Hf3MoRu2 (space group P4/mmm, No. 123) by HSE06 -> shear modulus (Hill average) 86.14 GPa, Young's modulus (Hill average) 225.3 GPa, elastic constant C11 317.5 GPa, elastic constant C12 164.6 GPa, elastic constant C13 112.4 GPa, elastic constant C33 347.2 GPa
Sr3Ga2SnSi (space group Imm2, No. 44) by PET-OMAD-S (machine-learned potential) -> shear modulus (Hill average) 27.74 GPa, Young's modulus (Hill average) 67.34 GPa, Poisson's ratio (Hill average) 0.214, longitudinal speed of sound in a polycrystal 4.051 km/s, transverse speed of sound in a polycrystal 2.444 km/s, elastic Debye temperature 264.8 K
CsRbMg2Cl6 (space group Fm-3m, No. 225) by LDA -> shear modulus (Hill average) 24.32 GPa, Young's modulus (Hill average) 60.93 GPa, highest zone-centre vibration of the computed cell 297.9 cm⁻¹, energy of mixing from RbMgCl3 and CsMgCl3 in the Pm-3m structure 1.052 meV/atom, Poisson's ratio (Hill average) 0.253, longitudinal speed of sound in a polycrystal 4.682 km/s
MnPd2 (space group Immm, No. 71) by MACE-MPA-0 (machine-learned potential) (remark: not the ground state) -> shear modulus (Hill average) 48.65 GPa, Young's modulus (Hill average) 130.6 GPa, Poisson's ratio (Hill average) 0.343, longitudinal speed of sound in a polycrystal 4.592 km/s, transverse speed of sound in a polycrystal 2.247 km/s, elastic Debye temperature 302.1 K
MgCd2Zn5S8 (space group P3m1) by PBEsol -> shear modulus (Hill average) 25.30 GPa, Young's modulus (Hill average) 67.68 GPa, elastic constant C11 103.2 GPa, elastic constant C12 53.02 GPa, elastic constant C13 45.81 GPa
In2Si2Te3S3 (space group Cm, No. 8) by SevenNet-l3i5+D3(BJ) (machine-learned potential) -> shear modulus (Hill average) 14.51 GPa, Young's modulus (Hill average) 37.03 GPa, highest zone-centre vibration of the computed cell 541.0 cm⁻¹, energy of mixing from InSiTe3 and InSiS3 in the P-31m structure -1.548 meV/atom, Poisson's ratio (Hill average) 0.276
InGa6P7 (space group I-4m2, No. 119) by PET-MAD-S 1.6 (machine-learned potential) -> shear modulus (Hill average) 46.50 GPa, Young's modulus (Hill average) 115.9 GPa, elastic constant C11 146.7 GPa, elastic constant C12 25.99 GPa, elastic constant C13 55.15 GPa, elastic constant C33 120.1 GPa
ordered MgSb0.25As1.75 (space group P1, No. 1) by PBEsol -> shear modulus (Hill average) 15.34 GPa, Young's modulus (Hill average) 41.09 GPa, highest zone-centre vibration of the computed cell 305.9 cm⁻¹, energy of mixing from MgSb2 and MgAs2 in the Pna21 structure 7.168 meV/atom, Poisson's ratio (Hill average) 0.340, longitudinal speed of sound in a polycrystal 4.120 km/s
NbCu3 (space group P4/mmm, No. 123) by PET-OMAD-S (machine-learned potential) -> shear modulus (Hill average) 53.19 GPa, Young's modulus (Hill average) 142.7 GPa, elastic constant C11 208.1 GPa, elastic constant C12 116.1 GPa, elastic constant C13 130.5 GPa, elastic constant C33 183.6 GPa
MgLa4Cu (space group P4/mmm) by PET-MAD-S 1.6 (machine-learned potential) (remark: doubtful: it relaxed to a cell whose proportions differ from the given one's by over 8%) -> shear modulus (Hill average) 9.66 GPa, Young's modulus (Hill average) 26.26 GPa, elastic constant C11 40.20 GPa, elastic constant C12 23.56 GPa, elastic constant C13 29.29 GPa, elastic constant C33 34.45 GPa
PdCu6Zn (space group P4/mmm) by MACE-MPA-0 (machine-learned potential) -> shear modulus (Hill average) 46.28 GPa, Young's modulus (Hill average) 124.3 GPa, elastic constant C11 215.7 GPa, elastic constant C12 65.38 GPa, elastic constant C13 117.6 GPa, elastic constant C33 159.5 GPa
HfZrTiN2 (space group R3m) by PET-OMAD-S (machine-learned potential) -> shear modulus (Hill average) 101.5 GPa, Young's modulus (Hill average) 259.1 GPa, elastic constant C11 354.1 GPa, elastic constant C12 98.50 GPa, elastic constant C13 124.6 GPa, elastic constant C33 335.3 GPa
Zr2Pt2GeSn (space group R3m, No. 160) by SevenNet-0 (machine-learned potential) -> shear modulus (Hill average) 20.23 GPa, Young's modulus (Hill average) 57.55 GPa, elastic constant C11 151.6 GPa, elastic constant C12 110.9 GPa, elastic constant C13 107.7 GPa, elastic constant C33 155.0 GPa
Mg3Sc4Rh (space group P4/mmm, No. 123) by SevenNet-0 (machine-learned potential) (remark: doubtful: it relaxed to a cell whose proportions differ from the given one's by over 8%) -> shear modulus (Hill average) 13.20 GPa, Young's modulus (Hill average) 36.87 GPa, elastic constant C11 85.23 GPa, elastic constant C12 58.11 GPa, elastic constant C13 57.19 GPa, elastic constant C33 55.57 GPa
Rh6CuNiAl4 (space group I4/mmm, No. 139) by MACE-MPA-0 (machine-learned potential) -> shear modulus (Hill average) 91.36 GPa, Young's modulus (Hill average) 236.9 GPa, highest zone-centre vibration of the computed cell 332.1 cm⁻¹, Poisson's ratio (Hill average) 0.296, longitudinal speed of sound in a polycrystal 5.991 km/s, transverse speed of sound in a polycrystal 3.223 km/s
LiAgZnSiSe3Te (space group P1) by PBEsol -> shear modulus (Hill average) 17.10 GPa, Young's modulus (Hill average) 45.58 GPa, Poisson's ratio (Hill average) 0.333, longitudinal speed of sound in a polycrystal 3.711 km/s, transverse speed of sound in a polycrystal 1.858 km/s
Ti3MoNi2 (space group P4/mmm) by PET-OMat-S (machine-learned potential) -> shear modulus (Hill average) 45.04 GPa, Young's modulus (Hill average) 123.2 GPa, elastic constant C11 223.6 GPa, elastic constant C12 155.3 GPa, elastic constant C13 99.15 GPa, elastic constant C33 241.2 GPa
Ga2Al5Sb7 (space group R3m, No. 160) by PET-OMat-S+D3(BJ) (machine-learned potential) -> shear modulus (Hill average) 28.37 GPa, Young's modulus (Hill average) 72.06 GPa, elastic constant C11 95.77 GPa, elastic constant C12 33.56 GPa, elastic constant C13 27.22 GPa, elastic constant C33 102.2 GPa
Pb2MgN6C6O6 (space group R-3) by MACE-MPA-0 (machine-learned potential) -> shear modulus (Hill average) 20.86 GPa, Young's modulus (Hill average) 56.99 GPa, elastic constant C11 178.9 GPa, elastic constant C12 73.94 GPa, elastic constant C13 43.48 GPa, elastic constant C33 62.47 GPa
RbSnH (space group P21/m, No. 11) by PBEsol+SOC -> shear modulus (Hill average) 8.00 GPa, Young's modulus (Hill average) 20.17 GPa, Poisson's ratio (Hill average) 0.261, longitudinal speed of sound in a polycrystal 2.525 km/s, transverse speed of sound in a polycrystal 1.437 km/s
CaLaRhCu (space group Amm2, No. 38) by MACE-MPA-0 (machine-learned potential) -> shear modulus (Hill average) 21.53 GPa, Young's modulus (Hill average) 56.44 GPa, Poisson's ratio (Hill average) 0.311, longitudinal speed of sound in a polycrystal 3.614 km/s, transverse speed of sound in a polycrystal 1.894 km/s, elastic Debye temperature 219.0 K
CsKMg2As2 (space group P4mm, No. 99) by PET-OMat-S+D3(BJ) (machine-learned potential) -> shear modulus (Hill average) 15.07 GPa, Young's modulus (Hill average) 37.46 GPa, elastic constant C11 63.24 GPa, elastic constant C12 8.96 GPa, elastic constant C13 14.05 GPa, elastic constant C33 29.18 GPa
Zn4S2SeTe (space group Pm, No. 6) by PET-MAD-S 1.6+D3(BJ) (machine-learned potential) -> shear modulus (Hill average) 29.17 GPa, Young's modulus (Hill average) 76.21 GPa, Poisson's ratio (Hill average) 0.306, longitudinal speed of sound in a polycrystal 4.571 km/s, transverse speed of sound in a polycrystal 2.416 km/s, elastic Debye temperature 286.5 K
ordered Zr0.5Ti1.5Ge (space group I4mm, No. 107) by PET-MAD-S 1.6 (machine-learned potential) -> shear modulus (Hill average) 54.69 GPa, Young's modulus (Hill average) 140.1 GPa, elastic constant C11 145.1 GPa, elastic constant C12 100.4 GPa, elastic constant C13 63.02 GPa, elastic constant C33 218.2 GPa
ordered Sc0.6Al0.4N (space group I4/mmm, No. 139) by PBEsol -> shear modulus (Hill average) 169.9 GPa, Young's modulus (Hill average) 405.7 GPa, elastic constant C11 461.7 GPa, elastic constant C12 66.95 GPa, elastic constant C13 131.4 GPa
LaLuCu2O2Te2 (space group P4mm, No. 99) by MACE-MPA-0 (machine-learned potential) -> shear modulus (Hill average) 15.82 GPa, Young's modulus (Hill average) 44.15 GPa, elastic constant C11 134.6 GPa, elastic constant C12 37.42 GPa, elastic constant C13 49.83 GPa, elastic constant C33 93.02 GPa
VMn2 (space group I4/mmm, No. 139) by MACE-MPA-0 (machine-learned potential) -> shear modulus (Hill average) 88.45 GPa, Young's modulus (Hill average) 229.0 GPa, elastic constant C11 309.7 GPa, elastic constant C12 121.9 GPa, elastic constant C13 120.5 GPa, elastic constant C33 326.6 GPa
TaNi2 (space group Immm, No. 71) by PET-OMAD-S (machine-learned potential) -> shear modulus (Hill average) 71.43 GPa, Young's modulus (Hill average) 192.8 GPa, Poisson's ratio (Hill average) 0.350, longitudinal speed of sound in a polycrystal 4.888 km/s, transverse speed of sound in a polycrystal 2.350 km/s, elastic Debye temperature 336.6 K
Na2TaBiO6 (space group R3, No. 146) by SevenNet-l3i5+D3(BJ) (machine-learned potential) -> shear modulus (Hill average) 53.90 GPa, Young's modulus (Hill average) 142.3 GPa, elastic constant C11 233.2 GPa, elastic constant C12 87.08 GPa, elastic constant C13 94.19 GPa, elastic constant C33 177.6 GPa
Ga2Al2BiSb3 (space group C2) by PBEsol -> shear modulus (Hill average) 28.18 GPa, Young's modulus (Hill average) 71.19 GPa, highest zone-centre vibration of the computed cell 308.6 cm⁻¹, energy of mixing from GaAlBi2 and GaAlSb2 in the I-42d structure 3.525 meV/atom, Poisson's ratio (Hill average) 0.263, longitudinal speed of sound in a polycrystal 4.033 km/s
Ag6InSn (space group P-6m2, No. 187) by MACE-MPA-0 (machine-learned potential) -> shear modulus (Hill average) 19.51 GPa, Young's modulus (Hill average) 53.12 GPa, elastic constant C11 89.75 GPa, elastic constant C12 53.77 GPa, elastic constant C13 48.71 GPa, elastic constant C33 93.22 GPa
MgLaNi2Si2 (space group P-3m1, No. 164) by PET-OMat-S (machine-learned potential) -> shear modulus (Hill average) 54.19 GPa, Young's modulus (Hill average) 137.6 GPa, elastic constant C11 190.3 GPa, elastic constant C12 65.68 GPa, elastic constant C13 56.97 GPa, elastic constant C33 161.3 GPa